Calculated properties

According to r2SCAN+rVV10, Cu2GaBSe4 (I-4) has a density of 5.70 g/cm³, an energy above competing phases of 30 meV/atom and a cohesive energy of 3.90 eV/atom.